Simulation summary

Task: estimate the DFT-PBEsol result for an Al substitutional on In (Al_In) in U-Ni-In compound U₂Ni₂In in #127 (1 in 6) (remark: doubtful: the average over energy may be far from the value at the Fermi level itself, and can even change the other way).
Answer: DOS spin polarization near E_F 54.34 %

Q: What does DFT-r2SCAN give for a Co substitutional on Cu (Co_Cu) in Zr-Rh-Cu compound ZrRh₂Cu in #225 (1 in 8) (remark: doubtful: the run may have ended in a false, metastable or unconverged electronic or spin state)?
A: The lattice parameter a is 6.222 Å, the ⟨d⟩ from the doped site to its 8 NNs is 2.649 Å and the relative change in mean atomic volume is 0.261 %.

Task: estimate the DFT-PBEsol result for TaMnGe in P-62m.
Answer: N(E) within ~0.2 eV of E_F 0.607 states/eV per atom, DOS spin polarization near E_F 33.62 % and maximum spin magnetic moment on a single atom 0.718 μB

Q: What does DFT-PBEsol give for a Si substitutional on Ga (Si_Ga) (next to 1 Au and 2 Ga) in Sc-Au-Ga compound Sc₃Au₂Ga₄ in #12 (1 in 16)?
A: The energy of substitution is 0.1 eV.

Q: What does GAM give for Hf substituting for Nb in palmierite-type Ba3Nb2O8 in R-3m (1 in 4)?
A: The net spin magnetization integrated over the cell is 1 μB and the maximum spin magnetic moment on a single atom is 0.265 μB.

Q: What does r2SCAN+SOC give for the (110) face of Mg-Cu-In compound MgCu₂In in #225 (8.9 Å film) (remark: doubtful)?
A: The work function Φ is 4.1 eV.

Q: What does EAM (force field) give for the Ti-Al compound Ti₄Al₃ in #176?
A: The volume is 18 Å3/atom.

Task: estimate the SevenNet-0 (machine-learned potential) result for ZnSnGeO₅ in #15.
Answer: formation enthalpy -1.6 eV/atom

Q: What does DFT-HSE06 give for the (101) surface of Ba2CaCu2ZnO6 in P4/mmm (7.3 Å film) (remark: doubtful: it includes the strain energy of another functional's geometry)?
A: The γ_surf is 0.5 J m-2.

Task: estimate the AM05 result for MgTl₂SiTe₂Se₂ in #5.
Answer: formation enthalpy -0.5 eV/atom

Q: What does DFT-PBEsol give for the tin telluride SnTe₂ in #205?
A: The volume is 35 Å3/atom.

Task: estimate the DFT-HSE06 result for the (001) surface of Y3Fe4Ga4 in I-43m (7.3 Å film).
Answer: N(E) within ~0.2 eV of E_F 0.498 states/eV per atom, DOS spin polarization near E_F 15.18 % and maximum spin magnetic moment on a single atom 2.837 μB

Q: What does DFT-HSE06 give for a neutral Ni-on-Ge antisite defect (Ni_Ge) in LaNiGeN in #129 (32-atom cell)?
A: The N(E) within ~0.4 eV of E_F is 0.318 states/eV per atom.

Q: What does DFT-HSE06 give for a vanadium substitutional on Si in stannite-type Cu₂ZnSiTe₄ (1 in 4) (remark: doubtful: it includes the strain energy of another functional's geometry)?
A: The energy of substitution is -0.4 eV.

Task: estimate the r2SCAN+D3(BJ)-ATM result for a neutral Pd-on-Ta antisite defect (Pd_Ta) in Hf-Ta-Pd compound HfTaPd₆ in #194 (48-atom cell, from the pure elements).
Answer: E_f 0.2 eV

Task: estimate the PBEsol+SOC result for V substituting for Sn in Sr2SnO4 in Cmce (1 in 4).
Answer: net spin magnetization integrated over the cell 0.999 μB, maximum spin magnetic moment on a single atom 0.924 μB and magnitude of the largest atomic orbital magnetic moment 0.050 μB

Q: What does DFT-r2SCAN give for the Ta-V-Rh compound TaVRh₆ in #123?
A: The lattice parameter a is 5.408 Å and the unit cell dimension c is 3.816 Å.

Task: estimate the DFT-r2SCAN result for a Cl substitutional on I (Cl_I) (3-fold site) in Rb₂NbBr₂I₄ in #12 (1 in 16).
Answer: N(E) within ~0.4 eV of E_F 0.751 states/eV per atom

Q: What does v2-sregTM give for a Pb substitutional on Ta (Pb_Ta) in 1T-TaS₂ in #164 (25% Pb)?
A: The N(E) within ~0.4 eV of E_F is 0.304 states/eV per atom.

Q: What does DFT-r2SCAN give for the (001) face of Pt-Ni compound Pt₅Ni₄ in #12 (22.7 Å film)?
A: The work function Φ is 4.8 eV.

Q: What does DFT-HSE06 give for the (100) face of ordered Mg₀.₅Zn₀.₅Se in #31 (4.1 Å film)?
A: The computed band gap is 3.8 eV.

Q: What does DFT-PBEsol give for the zirconium palladium oxide ZrPd₂O₆ in #162 (remark: without LO-TO splitting)?
A: The highest optical phonon frequency at Γ is 717 1/cm.

Q: What does EV93 give for the zirconium lead phosphide Zr₅Pb₃P in #193?
A: The N(E) within ~0.4 eV of E_F is 0.554 states/eV per atom.

Task: estimate the HISS result for a Bi substitutional on Te (Bi_Te) in silver indium telluride AgInTe₂ in #122 (1 in 16) (remark: doubtful).
Answer: computed largest energy gap near the Fermi level 0.583 eV and computed energy gap between occupied and unoccupied states 0.583 eV
In experiments on undoped AgInTe2 (I-42d), the band gap is 0.95 eV (300 K, thermal gap).

Q: What does HISS give for the silver mercury indium selenide AgHg₂InSe₄ in #121?
A: The computed largest energy gap near the Fermi level is 0.694 eV and the computed energy gap between occupied and unoccupied states is 0.694 eV.

Q: What does OFR2 give for a neutral P-on-Cd antisite defect (P_Cd) in BaCdP₂O₇ in #2 (44-atom cell, from the pure elements) (remark: doubtful: it includes the strain energy of another functional's geometry)?
A: The E_f is 3.0 eV.

Task: estimate the optB86b-vdW result for a Se substitutional on Br (Se_Br) in AcOBr in #129 (25% Se).
Answer: net spin magnetization integrated over the cell 1 μB and maximum spin magnetic moment on a single atom 0.400 μB

Q: What does DFT-PBEsol give for an Y substitutional on Pu (Y_Pu) in plutonium hydride PuH₃ in #164 (1 in 12)?
A: The energy of substitution is -1.0 eV.

Task: estimate the HISS result for Cu at a substitutional site (Cu_Cr) in alpha-Cr (1 in 32).
Answer: N(E) within ~0.4 eV of E_F 0.403 states/eV per atom

Q: What does DFT-HSE06 give for V substituting for Ti in TiMoSTe3 in P3m1 (1 in 4)?
A: The computed energy gap between occupied and unoccupied states is 0.000 eV and the maximum spin magnetic moment on a single atom is 1.501 μB.

Task: estimate the DFT-HSE06 result for the sodium aluminum selenide NaAlSe₂ in #12.
Answer: shortest interatomic contact 2.378 Å

Q: What does MACE-MPA-0 (machine-learned potential) give for a neutral Ti-on-In antisite defect (Ti_In) in Heusler TiCu₂In in #225 (32-atom cell, from the pure elements)?
A: The E_f is 0.7 eV.